Computed values

r2SCAN meta-GGA run on C4 Hf4 Zr1 (I4/m), N_{C} center, 1/16 substitution finished: density of states within about 0.4 eV of the Fermi energy = 0.276 states/eV per atom
DFT (PBEsol) run on Sc1 Te1 (P6_3/mmc), S_{Te} center (site 2 of 2), 6.25% S doping (remark: doubtful: the average over energy may be far from the value at the Fermi level itself, and can even change the other way) finished: density of states within about 0.4 eV of the Fermi energy = 0.642 states/eV per atom
DFT (PBEsol) run on Al3 Pt2 (P-3m1), Zn_{Pt} center, 1/18 substitution finished: density of states within about 0.4 eV of the Fermi energy = 0.179 states/eV per atom
HSE06 hybrid DFT run on La5 Sb6 Y1 (C2/m), neutral V_{Sb} center (site 1 of 2), supercell of 36 atoms finished: density of states within about 0.4 eV of the Fermi energy = 0.225 states/eV per atom
optPBE-vdW run on Al1 Fe8 Ti3 (P3m1), Ta_{Ti} center (next to 1 Al, 12 Fe and 3 Ti), 1/9 substitution (remark: doubtful) finished: density of states within about 0.4 eV of the Fermi energy = 1.035 states/eV per atom, spin polarization around the Fermi energy = -3.96 %, net spin magnetization integrated over the cell = 33.26 μ_B, highest spin moment of any atom = 1.722 μ_B
r2SCAN+SOC run on Co2Si-type Pd2Sn, Pb_{Sn} center, 1/8 substitution finished: density of states within about 0.4 eV of the Fermi energy = 0.343 states/eV per atom
HSE06 hybrid DFT run on C4 Mo1 Ta4 V1 (P-1), Zr_{Ta} center (site 2 of 2), 1/12 substitution (remark: doubtful: the cell isn't fully relaxed) finished: density of states within about 0.4 eV of the Fermi energy = 0.404 states/eV per atom
rSCAN run on Ag2 Ca1 Ge2 (I4/mmm), neutral V_{Ag} center, supercell of 25 atoms finished: density of states within about 0.4 eV of the Fermi energy = 0.349 states/eV per atom